According to harmonic transition-state theory on RPBE//rev-vdW-DF2, CH3C(CH)CHC(CH2)CH3* → CH3C(C)CHC(CH2)CH3* + H* on Ru(0001) has a log10 of the forward rate constant in s⁻¹ (200 °C) of 11.9, a log10 of the forward rate constant in s⁻¹ (300 °C) of 12.2, a log10 of the forward rate constant in s⁻¹ (400 °C) of 12.4 and a log10 of the backward rate constant in s⁻¹ (300 °C, per site at unit coverages) of 7.8.
At the harmonic transition-state theory on optB88-vdW//rev-vdW-DF2 level, MoO2F2* + B* -> MoO2F* + BF* on Mo (110) (remark: the same calculation in rev-vdW-DF2 missed its lab check on barriers; the barrier may be too low, as DFT didn't follow the whole path; a lower minimum lies just before the saddle) shows a log10 of the forward rate constant in s⁻¹ (200 °C, per site at unit coverages) of 7.9, a log10 of the forward rate constant in s⁻¹ (300 °C, per site at unit coverages) of 8.7 and a log10 of the forward rate constant in s⁻¹ (400 °C, per site at unit coverages) of 9.3.